According to PBEsol, ordered In₀.₅Al₀.₅N (Cm, no. 8) has a density of 5.507 g/cm³, a mean distance to the nearest neighbour of 1.959 Å, a lattice constant a of 12.13 Å, a lattice constant b of 3.307 Å, a lattice constant c of 5.771 Å and a β of the conventional cell of 117.7 °.

According to PBEsol, Sb2GaN3 (P3m1) has a density of 5.868 g/cm³, a mean distance to the nearest neighbour of 2.063 Å, a lattice constant a of 3.237 Å, a lattice constant c of 22.16 Å and a mean distance from the Sb site to its 4 nearest neighbours of 2.409 Å.

According to PBEsol, Hf₅Si₃ (P6₃/mcm, no. 193) has a density of 11.20 g/cm³, a mean distance to the nearest neighbour of 2.700 Å, a lattice constant a of 7.831 Å, a lattice constant c of 5.454 Å and a mean distance from the Hf site to its first shell of neighbours of 3.059 Å. As measured, it has a density of 10.83 g/cm³ (Mn5Si3 type) and a = 7.89, c = 5.558 Å (Mn5Si3 type).

According to PBEsol, ordered Cd₀.₈₇₅Zn₀.₁₂₅Te (P3m1, no. 156) has a density of 5.813 g/cm³, a mean distance to the nearest neighbour of 2.776 Å, a lattice constant a of 4.545 Å, a lattice constant c of 29.91 Å and a mean distance from the Te site to its 4 nearest neighbours of 2.791 Å.

At the PBEsol level, TiMoC₂ (R-3m, no. 166) shows a density of 6.988 g/cm³, a mean distance to the nearest neighbour of 2.147 Å, a lattice constant a of 3.033 Å, a lattice constant c of 15.02 Å and a mean distance from the Ti site to its 6 nearest neighbours of 2.142 Å.

According to rev-vdW-DF2, SnMgO₂ (P4mm, no. 99) has a density of 4.133 g/cm³, a mean distance to the nearest neighbour of 2.102 Å, a lattice constant a of 3.930 Å, a lattice constant c of 13.66 Å and a mean distance from the Mg site to its 4 nearest neighbours of 1.983 Å.

According to PBE, BaSrHfNbO₆ (Pmmm, no. 47) has a density of 6.956 g/cm³, a mean distance to the nearest neighbour of 2.224 Å, a lattice constant a of 4.132 Å, a lattice constant b of 5.843 Å, a lattice constant c of 5.857 Å and a mean distance from the Nb site to its 6 nearest neighbours of 2.051 Å.

At the rev-vdW-DF2 level, ordered Sn₀.₅Ge₀.₅Te (Pmn2₁, no. 31) shows a density of 6.180 g/cm³, a mean distance to the nearest neighbour of 2.886 Å, a lattice constant a of 4.317 Å, a lattice constant b of 11.96 Å, a lattice constant c of 4.648 Å and a mean distance from the Te site to its 3 nearest neighbours of 2.915 Å.

According to PBEsol, Cd₂MgN₂ (I4/mmm, no. 139) has a density of 6.139 g/cm³, a mean distance to the nearest neighbour of 2.123 Å, a lattice constant a of 3.385 Å, a lattice constant c of 13.09 Å and a mean distance from the Mg site to its 2 nearest neighbours of 1.957 Å.

At the PBE level, Nb₂CSi (Pmmn, no. 59) shows a density of 6.566 g/cm³, a mean distance to the nearest neighbour of 2.251 Å, a lattice constant a of 3.127 Å, a lattice constant b of 4.779 Å, a lattice constant c of 7.647 Å and a mean distance from the Nb site to its first shell of neighbours of 2.382 Å.

According to PBE+D3(BJ), Sc₂Sb₂S₃Te₃ (C2/m, no. 12) has a density of 5.185 g/cm³, a mean distance to the nearest neighbour of 2.685 Å, a lattice constant a of 19.25 Å, a lattice constant b of 3.920 Å, a lattice constant c of 6.935 Å and a β of the conventional cell of 96.12 °.

According to PBEsol, Sr₂TiMnO₆ (P4/mmm, no. 123) (remark: not the ground state) has a density of 5.478 g/cm³, a mean distance to the nearest neighbour of 2.058 Å, a lattice constant a of 3.852 Å, a lattice constant c of 7.642 Å and a mean distance from the Sr site to its 12 nearest neighbours of 2.716 Å.

At the PBE level, LiAlPb₂O₆ (P4/mmm, no. 123) shows a density of 6.210 g/cm³, a mean distance to the nearest neighbour of 2.267 Å, a lattice constant a of 4.082 Å, a lattice constant c of 8.736 Å and a mean distance from the Pb site to its 6 nearest neighbours of 2.167 Å.

At the PBE level, Hg2CdSeTe2 (I-4m2) shows a density of 6.764 g/cm³, a mean distance to the nearest neighbour of 2.804 Å, a lattice constant a of 4.626 Å, a lattice constant c of 19.45 Å and a mean distance from the Cd site to its 4 nearest neighbours of 2.859 Å.

At the r2SCAN level, HfTi₂TaSi₄ (Pmmm, no. 47) shows a density of 7.556 g/cm³, a mean distance to the nearest neighbour of 2.598 Å, a lattice constant a of 3.651 Å, a lattice constant b of 4.543 Å, a lattice constant c of 7.520 Å and a mean distance from the Ta site to its 10 nearest neighbours of 2.828 Å.

At the PBE level, Sn₂LaNbO₆ (P4/mmm, no. 123) shows a density of 5.721 g/cm³, a mean distance to the nearest neighbour of 2.259 Å, a lattice constant a of 4.366 Å, a lattice constant c of 8.609 Å and a mean distance from the La site to its 6 nearest neighbours of 2.258 Å.